Q: What does r2SCAN+rVV10 give for K2Na2NpS4 [C2/m, #12]?
A: The energy offset ΔE to the next same-spin valence band is 0.03 eV.

Q: What does r2SCAN+rVV10 give for Tl2Sn3Te4 [C2/m, #12]?
A: The electronic DOS at the Fermi energy is 0.018 per eV per atom.

Task: estimate the r2SCAN meta-GGA result for CaTaRu2 [P4/mmm].
Answer: number of 5d electrons per tantalum atom in filled states 3.7, EF-referenced center of mass of the occupied Ta 5d partial DOS -2.98 eV, number of 4d electrons per ruthenium atom in filled states 7.6 and EF-referenced center of mass of the occupied Ru 4d partial DOS -2.05 eV

Q: What does HSE06 hybrid DFT give for ThIBr3 [C2/m, #12]?
A: The theoretical band gap is 3.9 eV.

Q: What does r2SCAN+rVV10 give for KGdMgSe3 [Cmcm, #63]?
A: The magnetic moment per atom is 0.0 μB/atom.

Task: estimate the r2SCAN meta-GGA result for YScGa2 [Amm2, #38].
Answer: reflectance (λ = 450 nm) 39 %, reflectance (λ = 550 nm) 47 %, reflectance (λ = 633 nm) 49 % and reflectance (λ = 650 nm) 50 %

Q: What does r2SCAN+rVV10 give for Rb4BeAs2 [R-3m, #166]?
A: The ⟨V_Bader⟩(Rb) is 32.6 Å3, the ⟨V_Bader⟩(Be) is 4.8 Å3 and the ⟨V_Bader⟩(As) is 58.9 Å3.

Task: estimate the r2SCAN meta-GGA result for BaAuGa [P2_13, #198].
Answer: elastic tensor component C11 68.9 GPa, elastic tensor component C12 43.6 GPa and elastic tensor component C44 21.0 GPa

Q: What does r2SCAN meta-GGA give for Ta5W4Mo [P4/mmm]?
A: The theoretical Eg (with SOC) is 0.00 eV.

Task: estimate the r2SCAN meta-GGA result for Tl2MgMnO6 [R3, #146].
Answer: minimum Mn–O interatomic distance 1.89 Å, minimum Mg–O interatomic distance 2.05 Å and minimum Tl–O interatomic distance 2.16 Å

Task: estimate the r2SCAN meta-GGA result for YMg2Ag2 [P-3m1, #164].
Answer: formation enthalpy -0.2 eV per atom

Q: What does r2SCAN meta-GGA give for TaMnFeCo [F-43m]?
A: The number of 3d electrons per cobalt atom in filled states is 7.8 and the EF-referenced center of mass of the occupied Co 3d partial DOS is -2.38 eV.

Q: What does r2SCAN+U give for Ba2MnNbO6 [C2/c, #15]?
A: The minimum Nb–O interatomic distance is 1.91 Å, the minimum Mn–O interatomic distance is 1.97 Å and the minimum Ba–O interatomic distance is 2.77 Å.

Q: What does r2SCAN meta-GGA give for ScMg3Pd3 [R3m, #160]?
A: The Vzz(Sc) is 4.02 ×10²¹ V/m², the scandium electric field gradient (EFG) asymmetry parameter is 0.00, the magnitude of the Sc quadrupole coupling constant is 21.4 MHz, the highest pure quadrupole resonance frequency of scandium is 4.59 MHz, the Vzz(Mg) is 1.95 ×10²¹ V/m² and the magnesium electric field gradient (EFG) asymmetry parameter is 0.16.

Q: What does r2SCAN meta-GGA give for Ba2Au2In [C2/c]?
A: The bulk resistivity times mean free path along the axis where the product is largest is 31.3 ×10⁻¹⁶ Ω m².

Q: What does HSE06 hybrid DFT give for aluminate sodalite Sr4Al6WO16 [I-43m, #217]?
A: The theoretical band gap is 5.2 eV.

Q: What does r2SCAN+rVV10 give for SrCaCu2 [R3m, #160]?
A: The Im ε_inter at ħω = 0.5 eV is 60, the Im ε_inter at ħω = 0.75 eV is 41, the Im ε_inter at ħω = 1 eV is 21, the Im ε_inter at ħω = 1.25 eV is 15, the Im ε_inter at ħω = 1.5 eV is 15 and the Im ε_inter at ħω = 2 eV is 4.9.

Q: What does r2SCAN meta-GGA give for Li2UZr2S6 [C2/m, #12]?
A: The uranium 6d density of states at the Fermi energy per eV per uranium atom is 0.54, the uranium 5f density of states at the Fermi energy per eV per uranium atom is 0.35, the zirconium 4d density of states at the Fermi energy per eV per zirconium atom is 1.04 and the sulfur 3p density of states at the Fermi energy per eV per sulfur atom is 0.097.

Task: estimate the r2SCAN+rVV10 result for Na2SeI6 [R-3, #148].
Answer: energy spacing of the two uppermost valence bands 0.00 eV

Task: estimate the r2SCAN meta-GGA result for Hf2TaCo2 [Immm, #71].
Answer: width of the energy range where the principal components of Re ε differ in sign 0.00 eV and mean ε2 over 800–2500 nm (interband only, no Drude term) 45

Q: What does r2SCAN+rVV10 give for C22H32Cl2Cu2N6O10 [P-1]?
A: The formation enthalpy is -0.2 eV per atom.

Task: estimate the r2SCAN meta-GGA result for SrAu4Ga8Si [P4mm, #99].
Answer: number of 3p electrons per silicon atom in filled states 3.2 and EF-referenced center of mass of the occupied Si 3p partial DOS -3.49 eV

Task: estimate the r2SCAN+rVV10 result for LaCu2Sb2O4Se2 [I4/mmm].
Answer: Im ε_inter at ħω = 3 eV 3.5 and Im ε_inter at ħω = 5 eV 4.9

Q: What does r2SCAN meta-GGA give for Mg3ZrIn4 [I4/mmm, #139]?
A: The magnitude of the In quadrupole coupling constant is 173 MHz and the highest pure quadrupole resonance frequency of indium is 26.8 MHz.